First-principles data

| Compound | Symmetry | Case | observed | Method | Remark | Result |
|---|---|---|---|---|---|---|
| SiP2 | - | Ge substitutional on P (site 2 of 4) in a sheet, substituted fraction x = 1/32 | - | LDA | - | net spin moment of the cell 0.995 μB; largest spin moment on one atom 0.299 μB |
| monoclinic NbVAs2Te2 | No. 15 | - | - | GGA-PBEsol | - | density of states within about 0.4 eV of the Fermi level 0.702 states/eV per atom; spin polarisation near the Fermi level 31.57 %; largest spin moment on one atom 1.070 μB; energy of mixing from NbAsTe and VAsTe in the Immm structure 12.09 meV/atom |
| HfSSe | P21/m | sheet, 2 layers | - | HSEsol | - | ionization potential 6.36 eV |
| rhombohedral BiRu3O6 | No. 146 | - | - | HSE06 | - | density of states within about 0.4 eV of the Fermi level 0.434 states/eV per atom |
| monoclinic Sn2GeSi | No. 6 | (010) surface, H-terminated 14.8 Å slab | - | r²SCAN | - | distance between the film's outermost nuclei other than H 13.14 Å; shortest distance between two atoms other than H 2.410 Å |
| orthorhombic SiGeO4 | No. 20 | - | - | LAK | doubtful: it includes the strain energy of another functional's geometry | energy of mixing from SiO2 and GeO2 in the P212121 structure 15.93 meV/atom |
| V5W11 | P4/mmm | - | - | r²SCAN | - | lattice constant a 6.215 Å; lattice constant c 6.223 Å |
| monoclinic Mn2CoPtNi8 | No. 10 | Al substitutional on Ni (site 2 of 5), 6.25% Al doping | - | LDA | - | density of states within about 0.4 eV of the Fermi level 1.421 states/eV per atom; spin polarisation near the Fermi level -8.60 %; net spin moment of the cell 22.07 μB; largest spin moment on one atom 3.082 μB |
| cubic V7Ge | No. 200 | In substitutional on Ge, substituted fraction x = 1/4 | - | HSE06 | - | substitution energy 2.33 eV |
| o-HfO2 | No. 29 | (110) surface, d_slab = 3.6 Å | HfO2 (phase not stated): band gap 5.6 eV (approximate, gate dielectric) | r²SCAN | - | theoretical band gap 4.76 eV |
| rhombohedral NiSnSb | No. 166 | - | - | rMS-RPBEl | - | density of states within about 0.2 eV of the Fermi level 0.523 states/eV per atom |
| orthorhombic Al2Se3 | No. 44 | (110) surface, d_slab = 18.1 Å | bulk Al2Se3 (defect wurtzite, P63mc): band gap 3.1 eV (300 K) | GGA-PBEsol | - | theoretical band gap 1.92 eV |
| tetragonal RbO8 | No. 123 | neutral Rb self-interstitial, supercell size: 36 atoms | - | TM | - | density of states within about 0.4 eV of the Fermi level 0.441 states/eV per atom |
| monoclinic CuAg5Sn2Sb2 | No. 6 | - | - | optB88-vdW | - | density of states within about 0.4 eV of the Fermi level 0.377 states/eV per atom |
| monoclinic Ga2Al5N7 | No. 12 | - | - | GGA-PBEsol | - | bulk modulus 255 GPa |
| Ta3TiCo12 | Immm | - | - | GGA-PBEsol | - | net magnetic moment 0.56 μB per atom |